Computed values

Formula & System & Theory & Remark & Result \\
\hline
clean MgO(100) & surface Mg atom (bonded to 5 O, and to F of the adsorbate; 0.1 Å above the adsorbate-free surface's top heavy atom; one of 4 alike) beside intact adsorbed MoF6, adsorption density 0.71 nm⁻² & HSE06 ΔSCF on r²SCAN+rVV10 geometries & its lab check passed, but had no case like this; a bond of the surface opens & Mg 2p3/2 chemical shift referenced to the substrate's own Mg 2p3/2 line 0.84 eV \\
hydroxyl-terminated monoclinic HfO₂ (1̄11) (terminal OH: 2.3 nm⁻², bridging OH: 2.3 nm⁻², H₂O: 2.3 nm⁻²) & Mg atom (in C5H5Mg; bonded to 5 C, and to 3 O of the surface) of the adsorbed product of the step O-H* + MgCp2 → O-Mg(C5H5)* + CpH, adsorption density 0.76 nm⁻² & HSE06 ΔSCF on r²SCAN+rVV10 geometries & not checked against measurements; the product may have lower forms & ΔE_B(Mg 2p3/2) relative to Mg bonded to 10 C in gas-phase Cp2Mg -1.63 eV \\